Computed values

Formula & Space group & System & Method & Remark & Result \\
\hline
Si2N2O glass & - & reaction Si-N + HBr → Si-Br + H-N of one molecule with one Si-N bond, one bond picked for low TS energy, r = 1.73 Å, attacked Si coordination: 1 O + 3 N, leaving N coordination: 3 Si (93°, 156° to the bond) & transition-state theory on r2SCAN+rVV10 & not checked against measurements; a learned potential made the glass; may be several orders of magnitude too high; the highest of 2 saddles; rough, as the saddle's unstable mode wasn't resolved; the attacked bond doesn't fully break; a higher saddle may lie on the way; no tunnelling or back reaction & log10 of the reaction rate constant k in s⁻¹ at 25 °C, starting from the molecular precursor state beside the bond 3.2; decadic logarithm of the rate in s⁻¹, normalised per bond, with the dissolved molecules in equilibrium with 1 bar of gas at 25 °C -15.8 \\
H_i in amorphous InGaZnO4 & - & Fermi level at the conduction band edge, relative to ½H2 & HISS & a learned potential made the glass; the activation energy is too high, to judge by measurements & spread (σ) between samples of the lowest formation energy plus long-range migration barrier, charge +1 0.12 eV \\
H-passivated Si(100)-2×1 with each dimer atom bonded to one H & - & (cyclopentadienyl)trimethoxohafnium adsorbed, simulation cell cross-section 1.18 nm² & optB88-vdW//r2SCAN+rVV10 & not checked against measurements & adsorption energy for molecular (undissociated) adsorption, negative if favorable -0.72 eV \\
W & Pm-3n & slip by [100] on (011), between atomic planes 0.89 Å apart & RPBE on r2SCAN geometries & not checked against measurements & γ_us (normal relaxation only) 2674 mJ/m² \\
RuAl & Pm-3m & (5 -1 1) surface, unreconstructed, vicinal to Al-ended (100), lowest-energy edge termination in PBEsol at midway chemical potentials, whose least coordinated atom is Al with 6 neighbours, stoichiometric & RPBE on rescaled PBEsol geometries & not checked against measurements & surface energy γ (chemical potentials midway between the pure elements' limits) 1.49 J/m^2 \\
interstitial C in a stack with an a-Al2O3 dielectric and Mo(110) top and bottom electrodes & - & 1.3 Å from the terminating plane of the electrode at interface 1, density per area 8.9×10¹³ cm⁻² & r2SCAN & one site in one model; includes a wider rearrangement of the stack; not checked against measurements & formation energy at the electrode's Fermi level (against graphite) 0.09 eV \\
isolated nickel adatom on an unsupported 2H-WSe2 monolayer & - & - & r2SCAN+rVV10 & such values missed their lab check & trap level E_t − E_v (+/0) -0.13 eV; trap depth E_c − E_t (+/0) 1.83 eV; vacuum-aligned ε(+1/0) -5.48 eV \\
bixbyite indium(III) oxide & Ia-3, #206 & Cu atom occupying an In lattice site, energetically preferred configuration in each charge state & DD-r2SCAN & its two charges lie on unlike sites or axes; not checked against measurements & trap level E_t − E_v (0/-) 2.22 eV; pressure dependence of the (0/-1) level above E_V, d(E_T − E_V)/dP 36 meV/GPa; ∂(E_CBM − ε(0/-1))/∂P -1 meV/GPa \\
selenium atom replacing sulfur in a free-standing 1T-SnS2 monolayer & - & - & rev-vdW-DF2 & a lower bound, as the guest's own compounds aren't counted; not checked against measurements & uncharged-defect formation energy (Sn-rich, μ_Se from solid Se) -0.38 eV; uncharged-defect formation energy (S-rich, μ_Se from solid Se) 0.18 eV \\
clean Si(001)-2×1, with one As atom in the nearest like top site that isn't bonded to the site & - & reaction SiH2Cl2(g) → SiHCl2* + H* (dissociative adsorption) at the two atoms of one dimer (bare Si and bare Si), 2.36 nm² cell & transition-state theory on RPBE//r2SCAN+rVV10 & r2SCAN+rVV10 missed its lab check on barriers & log10(rate/s⁻¹) per free site from the gas at 1 Torr, 400 °C -2.3; log10(rate/s⁻¹) per free site from the gas at 1 Torr, 600 °C -1.4; log10(rate/s⁻¹) per free site from the gas at 1 Torr, 800 °C -0.8; log10(rate/s⁻¹) per free site from the gas at 1 Torr, 1000 °C -0.4 \\
aqueous-phase reaction of HF with Si(SiH3)F2-SiH3 (Si cluster model) that breaks the Si-Si bond & - & 1 further explicit water, etchant at 1 mol/L, direct path with no adduct & ωB97M-V/C-PCM//B3LYP-D4 & this method missed its lab check; the change with temperature is unreliable & decadic logarithm of the Eyring–Polanyi rate per bond in s⁻¹ at 80 °C with etchant at 1 mol dm⁻³ -8.6 \\
gas-phase reaction MoF6 + Si(NH2)4 → Mo(NH2)F5 + SiF(NH2)3 & - & second reactant: a molecular model of an amino group; surface modeled: silicon nitride & transition-state theory with Eckart tunneling on ωB97M-V//ωB97X-D3(BJ) & not checked against measurements & log10 of the bimolecular rate constant in cm³/(molecule·s) at 100 °C (high-pressure limit) -17.9; log10 of the bimolecular rate constant in cm³/(molecule·s) at 200 °C (high-pressure limit) -17.4; log10 of the bimolecular rate constant in cm³/(molecule·s) at 300 °C (high-pressure limit) -17.1; log10 of the bimolecular rate constant in cm³/(molecule·s) at 400 °C (high-pressure limit) -16.8 \\
β-Si3N4(0001) with 6.0 F and 6.0 NH per nm² & - & reaction Si* + F* + Hhfac(g) → Si(hfac)* + HF(g) at a top Si atom (originally bonded to 3 N and 1 F), 1.50 nm² cell & r2SCAN+rVV10 & not checked against measurements & reaction energy of the ligand's uptake 0.62 eV \\
nitrogen incorporated in place of oxygen in an amorphous In-Ga-O network (In-to-Ga ratio of 1 to 5) & - & 3-fold O site, pre-defect bonds to Ga of 1.84/1.90/1.98 Å & HSE06 & a learned potential made the glass; not checked against measurements, and a related check on crystals missed; the RPA puts such levels lower in energy; one site in one model; includes a lasting rearrangement of the glass & trap depth E_c − E_t (+/-) 1.02 eV \\
Si30C10O55H30 supercell representing OSG (SiCOH) with 1 terminal methyl per 3 Si & - & reaction Si-O + NH3 → Si-NH2 + H-O of one molecule with one Si-O bond, single typical site: bond length 1.6 Å, Si under attack with 4 O neighbors, departing O with 2 Si neighbors and a bond angle of 153° & PBE0-D3(BJ) on r2SCAN+rVV10 geometries & barely checked against measurements; the glass is a bond-switching model; probably about 0.2 eV too low, to judge by coupled cluster on molecules & transition state energy E_TS (referenced to the free gas and pristine glass) 1.78 eV; activation barrier ΔE‡ referenced to the molecule's most stable precursor state at the bond 0.56 eV \\
Al(N(CH3)2)2 → Al(N(CH3)2) + N(CH3)2 (all species adsorbed, NiAl(110), Al/Ni termination) & - & - & r2SCAN+rVV10//rev-vdW-DF2 & this method puts whole depositions too far uphill & reaction energy for separately adsorbed reactants and products 0.84 eV \\
H⁻ production by DEA to gas-phase InH2(NiPr2) with InH(NiPr2) as the neutral fragment & - & - & PBE0-D3(BJ)//ωB97X-D3(BJ) & not checked against measurements & thermodynamic threshold energy at 0 K 2.31 eV \\
a-In–Ga–Zn–O with cation ratio In:Ga:Zn = 3:1:2 & - & O atom (bonded to 2 In and 2 Zn at 1.98 to 2.18 Å), non-defective cell, melt-quench realization 2 & HSE06 on r2SCAN geometries & such values missed their lab check; a learned potential made the glass & ¹⁷O quadrupole coupling C_Q (eQV_zz/h) 2.64 MHz \\
Te–Hg pair (neutral atoms, isolated) & - & lowest-energy electronic solution found, head-on encounter, energy as E_CM & scalar-relativistic MP2 & not checked against measurements & distance of closest approach at 1 eV 2.161 Å; distance of closest approach at 3 eV 2.012 Å; distance of closest approach at 10 eV 1.792 Å; distance of closest approach at 30 eV 1.556 Å; distance of closest approach at 100 eV 1.283 Å; distance of closest approach at 300 eV 1.038 Å \\
InGaZnO4 (R3m) with Zr on 25% of the Zn sites (3.1×10²¹ cm⁻³) & - & crystal with Ga and Zn in separate layers, periodic array of neutral dopants, at the undoped r2SCAN lattice, no spin-orbit coupling & TASK on r2SCAN geometries & the same calculation in HSE06 missed its lab check & computed band gap change of the undoped host at the same electron concentration in a jellium background -0.173 eV; absorption-edge upshift ΔE (undoped host + jellium, same electron concentration n) 2.518 eV; Drude effective mass of the pure host with as many conduction electrons on a homogeneous positive background 0.762 m_0; unscreened plasma energy ħω_p of the undoped host at the same electron density in jellium 3.33 eV \\
TiC (titanium carbide) & Fm-3m, #225 & randomly distributed Ti vacancies, 6% of Ti sites, equivalent to 2.9 per 100 total lattice sites & PBEsol & - & shortest Ti–Ti distance 2.97 Å; d_min(Ti–C) 2.06 Å; shortest C–C distance 2.92 Å \\
clean (0001) surface of ruthenium & - & C atom (bonded to 2 H and C, and to 2 Ru of the surface; one of 2 alike) of intact adsorbed C2H4, θ = 0.99 nm⁻² & r2SCAN on r2SCAN+rVV10 geometries & - & Bader effective charge of carbon in the ground state -0.28 e; final-state Bader charge of C, including the core-hole charge -1.16 e; ΔN_Bader of the adsorbate (core-hole state minus ground state, overestimates charge transfer) 0.79 \\
the gas-phase dissociative ionization e⁻ + TiCl(OEt) → TiCl⁺ + OEt + 2 e⁻ & - & - & ωB97M-V//ωB97X-D3(BJ) & not checked against measurements; unsure, as CCSD(T) disagrees; a structure keeps a stray imaginary mode & thermodynamic threshold energy at 0 K 11.64 eV \\
stack of α-In2Se3-type In2S3 (fourfold side up), α-In2Se3-type In2S3 (fourfold side down) and α-In2Se3-type In2S3 (fourfold side down) (bottom to top) in AcBbA BcCaB CaAbC stacking & - & stacking written from the bottom layer up, anion sites capitalized & HSE06-D3(BJ) on r2SCAN+rVV10 geometries & not checked against measurements & electrostatic potential difference (vacuum above minus vacuum below) -1701.6 mV; out-of-plane 2D polarisation (positive upwards) -15.066 pC/m \\